Simulation summary

Compound & Space group & Case & Theory & Theoretical band-gap energy [eV] \\
\hline
Cs2GeSnCl6 & P4/mmm & - & DFT-PBE & 0.69 \\
InGaAlP$_3$ & Cm & ε$_{biax}$ = -0.8% in the (100) plane & DFT (r2SCAN) & 1.71 \\